Calculated properties

TiAl3-type VPt3, +1.5% biaxial strain in the (100) plane, other dimensions held by MEAM (force field) => energy difference ΔE with respect to the unstrained lattice 12.12 meV/atom, avg. in-plane stress (+ = tension) 8.524 GPa
ordered CdS0.75Se0.25 in Pm, monoclinic, +3% shear strain between [100] and [001] by Stillinger-Weber (force field) => energy difference ΔE with respect to the unstrained lattice 2.714 meV/atom, tangential stress 1.111 GPa
WTiSn2Se8 in C2/m, -1% biaxial strain in the (001) plane by MACE-MPA-0 (machine-learned potential) => energy difference ΔE with respect to the unstrained lattice 0.944 meV/atom, avg. in-plane stress (+ = tension) -0.589 GPa
pyrite-type PbO2 in Pa-3, cubic, +2% uniaxial strain along [111] by GGA-PBEsol => energy difference ΔE with respect to the unstrained lattice 2.770 meV/atom, uniaxial stress (tension positive) 3.603 GPa
ZrTiPd2 in P4/mmm, -1% biaxial strain in the (001) plane by SevenNet-0 (machine-learned potential) => energy difference ΔE with respect to the unstrained lattice 0.424 meV/atom, avg. in-plane stress (+ = tension) -0.399 GPa
Y4SeTe5 in C2/m, +2.4% biaxial strain in the (010) plane by r²SCAN => energy difference ΔE with respect to the unstrained lattice 8.379 meV/atom, avg. in-plane stress (+ = tension) 1.584 GPa
2H-MoTe2 in P63/mmc, +4.5% shear strain between [1-100] and [0001] by rVV10 => energy difference ΔE with respect to the unstrained lattice 2.590 meV/atom, tangential stress 0.648 GPa
ZnGeO3 ilmenite, +1.5% shear strain between [1-100] and [0001] by rigid-ion Morse (force field) => energy difference ΔE with respect to the unstrained lattice 0.386 meV/atom, tangential stress 0.840 GPa
Zn4P6N12S in I-43m, cubic, -3% uniaxial strain along [111] by r²SCAN => energy difference ΔE with respect to the unstrained lattice 8.709 meV/atom, uniaxial stress (tension positive) -7.544 GPa
Hg2Cd3Te5 in R3m, +2% biaxial strain in the (11-20) plane, other dimensions held by r²SCAN => energy difference ΔE with respect to the unstrained lattice 7.192 meV/atom, avg. in-plane stress (+ = tension) 1.677 GPa
Ga3Al4P6As in R3m, rhombohedral, +1.2% biaxial strain in the (0001) plane by r²SCAN => energy difference ΔE with respect to the unstrained lattice 3.546 meV/atom, avg. in-plane stress (+ = tension) 2.323 GPa
Fe2CoNi5 in Pmmm, -1.2% uniaxial strain along [001] by MEAM (force field) => energy difference ΔE with respect to the unstrained lattice 0.953 meV/atom, uniaxial stress (tension positive) -2.245 GPa
GaAl3P2As2 in Amm2, orthorhombic, -0.8% biaxial strain in the (010) plane by PET-OMat-S (machine-learned potential) => energy difference ΔE with respect to the unstrained lattice 1.314 meV/atom, avg. in-plane stress (+ = tension) -1.217 GPa
double perovskite NaLa2TaO6, -1.5% biaxial strain in the (001) plane by PET-OMAD-S (machine-learned potential) => energy difference ΔE with respect to the unstrained lattice 3.519 meV/atom, avg. in-plane stress (+ = tension) -2.809 GPa
cubic antiperovskite Ca3GeO in Pm-3m, cubic, +2% biaxial strain in the (001) plane by r²SCAN => energy difference ΔE with respect to the unstrained lattice 7.390 meV/atom, avg. in-plane stress (+ = tension) 2.858 GPa
CuInSn2O6 in R3, +2% uniaxial strain along [11-20], other dimensions held by GGA-PBEsol => energy difference ΔE with respect to the unstrained lattice 3.762 meV/atom, uniaxial stress (tension positive) 5.144 GPa
BaLa2Ir in R-3m, rhombohedral, +1% biaxial strain in the (0001) plane, other dimensions held by PET-OMat-S (machine-learned potential) => energy difference ΔE with respect to the unstrained lattice 1.583 meV/atom, avg. in-plane stress (+ = tension) 0.604 GPa
Sr2YScAg4Zn4 in C2/m, monoclinic, +1.12% shear strain between [001] and [010] by SevenNet-l3i5 (machine-learned potential) => energy difference ΔE with respect to the unstrained lattice 0.180 meV/atom, tangential stress 0.220 GPa
Zn2PN3 in Cmc21, orthorhombic, +1% biaxial strain in the (001) plane by PET-OMAD-S (machine-learned potential) => energy difference ΔE with respect to the unstrained lattice 2.448 meV/atom, avg. in-plane stress (+ = tension) 3.709 GPa
WMoIrCu in Pmm2, orthorhombic, +2% uniaxial strain along [010], other dimensions held by PET-OMat-S (machine-learned potential) => energy difference ΔE with respect to the unstrained lattice 8.029 meV/atom, uniaxial stress (tension positive) 8.588 GPa
ordered Zr2Te2.5S0.5 in C2/m, monoclinic, +1.5% biaxial strain in the (010) plane by GGA-PBEsol => energy difference ΔE with respect to the unstrained lattice 4.381 meV/atom, avg. in-plane stress (+ = tension) 1.826 GPa
MgHg7S4Se4 in P3m1, trigonal, +1.2% biaxial strain in the (11-20) plane by GGA-PBEsol => energy difference ΔE with respect to the unstrained lattice 1.526 meV/atom, avg. in-plane stress (+ = tension) 0.825 GPa
MnFePd2Ni4 in P4/mmm, tetragonal, -0.5% biaxial strain in the (001) plane by PET-OMat-S (machine-learned potential) => energy difference ΔE with respect to the unstrained lattice 0.420 meV/atom, avg. in-plane stress (+ = tension) -1.093 GPa
gamma TiAl, +0.5% uniaxial strain along [001] by EAM (force field) => energy difference ΔE with respect to the unstrained lattice 0.165 meV/atom, uniaxial stress (tension positive) 0.645 GPa